First-principles data

Task: estimate the PBE+SOC result for a 2D sheet of SbNbC2 (uniaxial strain εyy = -1.2%, y in-plane and ⊥ shortest lattice vector) (remark: doubtful).
Answer: ionization potential 5.8 eV

Q: What does DFT (PBEsol) give for a 2D sheet of tungsten sulfide (WS2) (+1% in-plane biaxial strain)?
A: The ionization potential is 5.8 eV.

Q: What does HSE06@PBE give for a 2D sheet of Hf3S5Se?
A: The ionization potential is 6.5 eV.

Q: What does HSE06 hybrid DFT give for a sheet of MgH2O2?
A: The ionization potential is 5.8 eV.